{"formula": "OH-terminated m-HfO₂(1̄11) (terminal OH: 2.3 nm⁻², bridging OH: 2.3 nm⁻²)", "case": "surface Hf atom (bonded to 6 O, and to Cl of the adsorbate; 1.6 Å below the adsorbate-free surface's top heavy atom; one of 2 alike) beside intact adsorbed TaCl5, adsorbed at an areal density of 0.76/nm²", "xc": "r2SCAN on r2SCAN+rVV10 geometries", "remark": "a bond of the surface opens", "Bader charge of Hf (ground state) [e]": 2.64, "Bader charge of Hf (with the core hole, counting its charge) [e]": 2.77}
{"formula": "polar orthorhombic (Pca21) ZrO₂ with Y on 12.5% of the cation sites and W on 6.25% of the cation sites", "case": "0 GPa, Zr₂₆Y₄W₂O₆₄ quasirandom supercell, single configuration", "xc": "r2SCAN+rVV10", "mean static permittivity (at fixed strain)": 26.2, "static permittivity along the long axis a (at fixed strain)": 21.5, "static permittivity along b (at fixed strain)": 28.9, "static permittivity along the polar axis c (at fixed strain)": 28.2}
{"formula": "freestanding ZrO₂ membrane with (001) faces and 6 cation layers, derived from the tetragonal P42/nmc polymorph", "case": "planes indexed using lattice constants 3.6, 3.6, 5.2 Å, after adsorption of 1 NH₃ on each face of the 26 Å² cell", "xc": "LDA on r2SCAN+rVV10 geometries", "remark": "not checked against measurements", "energy of the crystal that it was cut from relative to the bulk monoclinic (P21/c) phase [meV per cation]": 54.7}
{"formula": "isolated neutral Sn–Xe diatomic system", "case": "lowest-energy state found, zero impact parameter, as a function of c.m. collision energy", "xc": "scalar-relativistic r2SCAN", "remark": "not checked against measurements", "distance of closest approach (at 1000 eV) [Å]": 0.743, "distance of closest approach (at 3000 eV) [Å]": 0.533}
{"formula": "hydroxylated alpha-Al₂O₃ (0001) carrying 15.3 × 10¹⁴ bridging OH/cm²", "case": "band of the O-H stretch of hydrogen-bonded OH bonded to two Al (one mode per cell) at the reacting site before the step O-H* + SiMe3(NMe2) → O-SiMe3* + HNMe2, cell area 1.4 nm²", "xc": "rev-vdW-DF2", "remark": "such values missed their lab check in r2SCAN+rVV10", "harmonic wavenumber [cm-1]": 3429}
{"formula": "pristine RuAl(110)", "case": "S atom (in CH3S; bonded to C, and to 2 Ru of the surface) of reacted MeSH (split into CH3S (on Ru) and H (on Ru)), adsorbed at an areal density of 1.00/nm²", "xc": "RPBE ΔSCF on r2SCAN+rVV10 geometries", "remark": "not checked against measurements; other products may be lower", "core-level S 2p3/2 binding-energy shift (relative to S bonded to H and C in gaseous MeSH, after adding the adsorbate-free surface's work function) [eV]": -2.50}
{"formula": "(0001)-oriented β-Si₃N₄ with 6.0 NH₂ and 6.0 NH surface species per nm²", "case": "gain peak (mostly the symmetric Si-H stretch of SiH2 bonded to I and N) in the infrared difference spectrum (after less before, reacting groups only, field normal to the surface, 20 cm-1 line width) of the step N-H* + SiH2I2 → N-SiH2I* + HI, cell area 1.5 nm²", "xc": "r2SCAN+rVV10", "remark": "not checked against measurements; the product may have lower forms", "infrared intensity gained (per cell, as that of one line of the same height) [km/mol]": 13}
{"formula": "Si3Ge (P-4m2) with Sb on 12.5% of the Ge sites (1.5×10²¹ cm⁻³)", "case": "ordered alloy, periodic array of neutral dopants, at the undoped r2SCAN lattice, no spin-orbit coupling", "xc": "HSE06 on r2SCAN geometries", "remark": "this method missed its lab check", "optical effective mass (undoped host with as many electrons in rigid bands) [m_e]": 0.446, "unscreened plasma energy (undoped host with as many electrons in rigid bands) [eV]": 2.16}
{"formula": "isolated Bi atom on free-standing monolayer h-BN with a four-atom hole (one N and its 3 neighbours) passivated by one H on each of its 6 rim atoms", "xc": "RPBE on r2SCAN+rVV10 geometries", "remark": "the same calculation in r2SCAN+rVV10 missed its lab check", "binding energy (at its deepest site, against the free atom, positive if bound) [eV]": -0.13, "energy relative to the free atom (at the transition state for passing through) [eV]": 2.81, "energy relative to an adatom on the pristine sheet (at its deepest site) [eV]": 0.01, "energy relative to an adatom on the pristine sheet (at the transition state for passing through) [eV]": 2.69}
{"formula": "cassiterite (SnO₂)", "case": "Co diffusing interstitially, path: the lowest for long-range travel along one line, charge +2", "xc": "hybrid DFT (HSE06)", "remark": "the supercell may bias an open shell's anisotropy; not checked against measurements", "slope of the migration barrier with tensile biaxial strain in the (001) plane [meV/%]": -20, "slope of the migration barrier with tensile strain under uniaxial stress along [100] [meV/%]": -4}
{"formula": "gaseous AlMe(AsH3)⁺", "case": "doublet, cation of: (arsine)(methyl)aluminium", "xc": "ωB97X-D3(BJ)", "zero-point energy [eV]": 1.643}
{"formula": "vacant O site in amorphous In–Ga–Zn oxide (In:Ga:Zn = 1:4:1)", "case": "realization no. 6 of the 174-atom cell", "xc": "HISS + transition-state theory with r2SCAN prefactors", "remark": "a learned potential made the glass; not checked against measurements; the highest saddle's energy is only estimated", "log10 of the defect's diffusivity in cm²/s (at 100 °C, Fermi level at the conduction band minimum, with trapping at charge 0)": -44.3, "log10 of the defect's diffusivity in cm²/s (at 200 °C, Fermi level at the conduction band minimum, with trapping at charge 0)": -35.2, "log10 of the defect's diffusivity in cm²/s (at 300 °C, Fermi level at the conduction band minimum, with trapping at charge 0)": -29.4, "log10 of the defect's diffusivity in cm²/s (at 400 °C, Fermi level at the conduction band minimum, with trapping at charge 0)": -25.2}
{"formula": "fully H-covered Si(111) (one terminal H per top Si)", "case": "Cl atom (in Cl3Hf; bonded to Hf; one of 3 alike) of the adsorbed product of the step Si-H* + HfCl4 → Si-HfCl3* + HCl, adsorbed at an areal density of 0.87/nm²", "xc": "r2SCAN ΔSCF on r2SCAN+rVV10 geometries", "remark": "its lab check passed, but had no case like this; the product may have lower forms", "core-level Cl 2p3/2 binding energy (from the vacuum level of the adsorbate-free surface, calibrated to one measured line) [eV]": 204.53}
{"formula": "B at the coincidence interface of Ir(111) with β-Si3N4(0001)", "case": "one solute atom per 1.60 nm², matched at 25:3 surface cells, rotated by 30°, Si3N4 strained by 3.2% and 3.2%", "xc": "DFT (r2SCAN)", "remark": "this method missed its lab check; an idealized interface, with no sites tried inside the Si3N4; the fracture surfaces are metastable; may not be fully relaxed; includes a transfer of charge that parted faces wouldn't have", "Rice-Wang change in the work of separation per solute atom (negative if embrittling) (solute on the Si3N4 fracture surface) [eV]": 1.46, "change in the work of separation per area (solute on the Si3N4 fracture surface) [J/m²]": 0.15}
{"formula": "amorphous InGaZnO4 (cooled at 3 K/ps)", "case": "In atom (neighbours O at 2.07, 2.11, 2.12, 2.16 and 2.19 Å; nearest metal Zn at 2.97 Å; 4.34 Å from the defect) at an O vacancy (charge +1; the missing O was bonded to 1 In, 1 Ga and 2 Zn; nearest metals Ga at 1.6 Å, In at 2.1 Å, Zn at 2.5 Å, Zn at 2.5 Å and Zn at 3.7 Å)", "xc": "HSE06 on r2SCAN geometries", "remark": "not checked against measurements; a learned potential made the glass; this method's Ga and In couplings were 30 to 70% too small in two measured radicals; the isotropic part lacks core polarization; this form is never the stable one in HSE06", "isotropic ¹¹⁵In hyperfine coupling [MHz]": 92.0, "principal ¹¹⁵In hyperfine value (smallest in size) [MHz]": 89.0, "principal ¹¹⁵In hyperfine value (middle in size) [MHz]": 89.0, "principal ¹¹⁵In hyperfine value (largest in size) [MHz]": 98.0}
{"formula": "YF3(010)", "case": "reaction Y(NMe2)2* + F* + Ga(NMe2)3(g) → Y(NMe2)3* + GaF(NMe2)2(g) at a top Y atom (originally bonded to 8 F), 1.66 nm² cell", "xc": "rev-vdW-DF2//r2SCAN+rVV10", "remark": "not checked against measurements; a state may be metastable", "reaction energy of the ligand's uptake [eV]": 2.60}
{"formula": "amorphous In-Ga-Zn oxide (In:Ga:Zn = 1:1:2)", "case": "O atom (neighbours Zn at 1.95 Å (which has 4 O), In at 2.16 Å (5 O), In at 2.17 Å (5 O); 3.26 Å from the defect) at an O vacancy holding one H (charge 0; as H on metal; the missing O was bonded to 1 In, 1 Ga and 2 Zn; nearest metals In at 2.0 Å, In at 2.0 Å, Zn at 2.1 Å, Ga at 2.6 Å and Zn at 3.3 Å)", "xc": "LAK on r2SCAN geometries", "remark": "not checked against measurements; a learned potential made the glass; it may ionize in a larger cell; this form is never the stable one in HSE06", "isotropic ¹⁷O hyperfine coupling [MHz]": -80.0, "principal ¹⁷O hyperfine value (smallest in size) [MHz]": -72.0, "principal ¹⁷O hyperfine value (middle in size) [MHz]": -72.0, "principal ¹⁷O hyperfine value (largest in size) [MHz]": -96.0}
{"formula": "beryllium- and zirconium-codoped wurtzite AlN, with 8.33% and 8.33% of cation sites occupied, respectively", "case": "stress-free, Al₄₀Be₄Zr₄N₄₈ SQS supercell, one configuration, monodomain", "xc": "DFT-LDA", "remark": "the same calculation in r2SCAN+rVV10 missed its lab check", "piezoelectric constant d33 [pm/V]": 11.0, "piezoelectric constant d31 [pm/V]": -4.2, "piezoelectric constant d15 [pm/V]": -3.3, "piezoelectric constant d33,f of a clamped film (along c) [pm/V]": 7.44}
{"formula": "2×1 reconstruction of Ge(100) with one H at each end of every dimer", "case": "ordered monolayer of the alkyne C14H26 (Ge-H* + R-C≡CH → Ge-CH=CHR*, R = dodecyl), coverage 3.13 molecules nm⁻², 1 per surface cell", "xc": "BEEF-vdW on rev-vdW-DF2 geometries", "remark": "this kind of calculation missed its lab check; such changes were mostly too negative", "change in work function on coating (the step in the vacuum level, with no band bending) [eV]": -0.79}
{"formula": "AlN(0001), with three F for every four top Al atoms", "case": "reaction Al* + F* + Sn(acac)2(g) → Al(acac)* + SnF(acac)(g) at a top Al atom (originally bonded to 3 N and 3 F), 1.33 nm² surface cell", "xc": "rev-vdW-DF2//r2SCAN+rVV10", "remark": "not checked against measurements; the polar slab has an unscreened field", "reaction energy of the ligand's uptake [eV]": -2.14}
{"formula": "bare C54-TiSi2(001)", "case": "MoO2Cl2 adsorbed on a full inhibitor layer of butanal (bound by butanal → C4H7O* + H*; 3.8 per nm²), less one molecule per cell,, 1.57 nm² cell", "xc": "transition-state theory on rev-vdW-DF2//r2SCAN+rVV10", "remark": "not checked against measurements; the slab has a lower form; with estimated vibrations", "Arrhenius activation energy of molecular desorption (400 °C) [eV]": 2.90, "log10 of the rate constant of molecular desorption in s⁻¹ (250 °C)": -10.1, "log10 of the rate constant of molecular desorption in s⁻¹ (400 °C)": -3.8, "log10 of the rate constant of molecular desorption in s⁻¹ (550 °C)": 0.1}
{"formula": "Σ31 (651)[-111] symmetric tilt grain boundary in fcc Rh", "xc": "DFT (r2SCAN)", "remark": "this method missed its lab check", "grain boundary energy [J/m²]": 1.428, "excess volume per area [Å]": 0.28}
{"formula": "loss of one H atom from adsorbed CH₄ to the Mo(111) surface, leaving CH₃* and H*", "xc": "harmonic transition-state theory on rev-vdW-DF2", "remark": "this method missed its lab check on barriers", "log10 of the forward rate constant in s⁻¹ (200 °C)": 6.2, "log10 of the forward rate constant in s⁻¹ (300 °C)": 7.1, "log10 of the forward rate constant in s⁻¹ (400 °C)": 7.8, "log10 of the backward rate constant in s⁻¹ (300 °C, per site at unit coverages)": 5.0, "log10 of the reaction probability per collision from the gas (300 °C)": -4.4}
{"formula": "a-In–Ga–Zn–O with cation ratio In:Ga:Zn = 2:1:1", "case": "O atom (bonded to 3 In and 1 Zn at 1.89 to 2.19 Å), quenched, defect-free, sample ID 7", "xc": "HSE06 on r2SCAN geometries", "remark": "such values missed their lab check; a learned potential made the glass", "quadrupole coupling C_Q of ¹⁷O [MHz]": 1.59}
{"formula": "Ni2Si", "sg": "Pnma", "case": "free-standing 0.48 nm diameter [001] nanowire, 12 atoms per repeat, as Ni8Si4, 300 K, current along the wire", "xc": "RPBE on rescaled r2SCAN geometries", "remark": "not checked against measurements; functionals differ widely on its moments; its moments gain little, and may vanish with more k-points", "ballistic conductance (Fermi level shifted by -0.2 eV) [G₀]": 2.77, "ballistic conductance (Fermi level shifted by -0.1 eV) [G₀]": 3.14, "ballistic conductance (Fermi level shifted by +0.1 eV) [G₀]": 2.06, "ballistic conductance (Fermi level shifted by +0.2 eV) [G₀]": 2.42}
{"formula": "a-SiO₂ (4.1 OH/nm²)", "case": "Mo(CO)6 adsorbed on a full inhibitor layer of HCOOH (bound by HCOOH + OH* → CHO2* + H2O; 4.1 per nm²), 1.45 nm² supercell", "xc": "ωB97M-V//r2SCAN+rVV10", "remark": "not checked against measurements; one patch of a glass that a learned potential made; the slab has a lower form", "molecular adsorption energy (negative if bound) [eV]": -0.58}
{"formula": "an O vacancy in amorphous In-Zn oxide (In:Zn = 1:1)", "case": "162-atom sample no. 3, Fermi level at the conduction band minimum, against ½O2", "xc": "DFT (r2SCAN)", "remark": "a learned potential made the glass; not checked against measurements", "formation energy at the most stable site (charge +2) [eV]": 1.28}
{"formula": "step in which adsorbed H₂O and adsorbed I react to give adsorbed HI and adsorbed OH on Al/Ni-terminated NiAl(110)", "xc": "optB88-vdW//rev-vdW-DF2", "remark": "the same calculation in rev-vdW-DF2 missed its lab check", "activation barrier from the separately adsorbed reactants [eV]": 1.07}
{"formula": "the aqueous cleavage of the B-O bond of B(OH)2-OPO(OH)2 (a cluster model of borophosphosilicate glass) by OH⁻", "case": "3 further explicit waters, etchant at 1 mol/L, associative path", "xc": "LC-ωPBE-D3(BJ)/SMD//B3LYP-D4", "remark": "this method missed its lab check", "Gibbs energy of the reactant complex relative to the separated reactants (25 °C) [kJ/mol]": -81.9, "Gibbs energy of the first transition state relative to the separated reactants (B-O forms, 25 °C) [kJ/mol]": -54.6, "Gibbs energy of the first intermediate relative to the separated reactants (adduct, 25 °C) [kJ/mol]": -70.7, "Gibbs energy of the second intermediate relative to the separated reactants (adduct, 25 °C) [kJ/mol]": -76.5, "Gibbs energy of the third transition state relative to the separated reactants (B-O breaks, 25 °C) [kJ/mol]": -56.4, "Gibbs energy of the product complex relative to the separated reactants (25 °C) [kJ/mol]": -95.6}
{"formula": "interstitial H near the interface of amorphous HfO2 on amorphous In2O3", "case": "6.8 Å into the amorphous In2O3 from interface 2, bonded to 1 O at charge +1, bonded to 2 In at charge -1", "xc": "TASK", "remark": "one site in one model; not converged with the cell's size; its depth differs with its charge; the same calculation in HSE06 missed its lab check", "effective correlation energy U (charge 0) [eV]": -4.93}
{"formula": "the gas-phase dissociation SiMe3(iPr) → SiMe2(iPr) + CH3", "xc": "CCSD(T)//ωB97X-D3(BJ)", "remark": "not checked against measurements", "bond dissociation energy at 0 K [eV]": 3.94}
{"formula": "a-In–Ga–Zn–O with cation ratio In:Ga:Zn = 2:1:2", "case": "O atom (bonded to 2 In, 1 Ga and 1 Zn; 3.05 Å from the defect) at an O vacancy holding two H (charge 0; as two H on metals; the missing O was bonded to 3 In and 1 Ga; nearest metals Ga at 1.9 Å, In at 2.3 Å, In at 2.6 Å, In at 2.6 Å and Ga at 3.3 Å)", "xc": "DFT (r2SCAN)", "remark": "not checked against measurements; a learned potential made the glass; with the core hole its sign may differ", "initial-state O 1s binding-energy shift (relative to its element's mean in the defect-free film) [eV]": 0.53, "initial-state O 1s binding-energy shift (relative to the same atom without the defect) [eV]": 0.12}